According to HSE06 hybrid DFT, the (110) surface of orthorhombic SrHN in Cmcm, #63 (12.0 Å thin film) has a surface energy per unit area of 0.48 J/m2. According to DFT-LDA, monoclinic Ca$_2$Pd$_6$Ga in C2/m, #12 has a DOS within ~0.2 eV of E$_F$ of 0.385 states/eV per atom. At the vdW-DF2 level, Mg substituting for K in KCdN3O6 in R3 (1 in 4) shows a net magnetic moment of the simulation cell (spin only) of 0.998 μB and a largest local magnetic moment (spin contribution) of 0.146 μB. According to r2SCAN meta-GGA, a freestanding sheet of rhombohedral SnAsSe$_3$ in R3m, #160 (1 ML) has a work function of 5.12 eV. According to DFT-LDA, Zn substituting for Al (Zn$_{Al}$) (site 2 of 2) in monoclinic ordered In$_{0.6}$Al$_{0.4}$As$_{0.4}$Sb$_{0.6}$ in Cm, #8 (1-in-6 replacement) (remark: doubtful: it includes the strain energy of another functional's geometry) has an energy of substitution of 0.43 eV. According to r2SCAN+SOC, the (110) surface of tetragonal Hf$_2$Pd$_3$Ag in P4mm, #99 (7.3 Å thin film) (remark: doubtful: it includes the strain energy of another functional's geometry) has a surface energy per unit area of 1.63 J/m2. At the r2SCAN meta-GGA level, the (100) surface of monoclinic CaTl$_2$Br$_4$ in C2/m, #12 (6.1 Å thin film) shows a surface energy per unit area of 0.11 J/m2. According to DFT-LDA, the (11$\bar{2}$0) surface of trigonal LiLuTe$_2$ in P$\bar{3}$m1, #164 (4.2 Å thin film) (remark: doubtful: it includes the strain energy of another functional's geometry) has a surface energy per unit area of 0.49 J/m2.